Calculated properties

Calculations on BaZrP$_{2}$ (#166) with PBEsol yield a θ$_{D}$^el of 341.5 K. With HISS, we obtain for YNiAlGa (Cmc21) a θ$_{D}$^el of 417.7 K. Calculations on Sn$_{2}$GeSe$_{4}$ (#12) with PET-OMAD-S (machine-learned potential) yield a θ$_{D}$^el of 208.5 K. Calculations on K$_{2}$Cd$_{2}$F$_{2}$BrCl$_{3}$ (#6) with SevenNet-0+D3(BJ) (machine-learned potential) yield a θ$_{D}$^el of 114.2 K. With MACE-MPA-0 (machine-learned potential), we obtain for TiCoIr (Imma) a θ$_{D}$^el of 363.5 K. With PBEsol, we obtain for NiCuAl (#63) a θ$_{D}$^el of 430.1 K. With PET-OMat-S (machine-learned potential), we obtain for Fe$_{13}$CoIr$_{2}$ (#123) a θ$_{D}$^el of 423.7 K. Calculations on Nb$_{2}$Ru (#139) with PBEsol yield a θ$_{D}$^el of 329.9 K. Calculations on BaPt$_{3}$As (#63) with PBEsol yield a θ$_{D}$^el of 210.5 K. Calculations on LaNiAu$_{2}$ (#63) with PBEsol yield a θ$_{D}$^el of 219.2 K. With MACE-MPA-0 (machine-learned potential), we obtain for ordered Al$_{0.6}$Ga$_{0.4}$P (#44) a θ$_{D}$^el of 457.3 K. Calculations on V$_{10}$Mo (#12) with PBEsol yield a θ$_{D}$^el of 348.6 K. With HSE06, we obtain for ordered Cs$_{0.5}$Rb$_{1.5}$PdSe$_{2}$ (#8) a θ$_{D}$^el of 171.3 K. With PBEsol, we obtain for Nb$_{2}$CoSi$_{2}$ (#12) a θ$_{D}$^el of 553.4 K. With MACE-MPA-0 (machine-learned potential), we obtain for ordered Cs$_{0.5}$Rb$_{0.5}$Ag$_{3}$Te$_{1.5}$S$_{0.5}$ (#8) a θ$_{D}$^el of 113.0 K. Calculations on CsK2CdF5 (Immm) with PBEsol yield a θ$_{D}$^el of 245.8 K.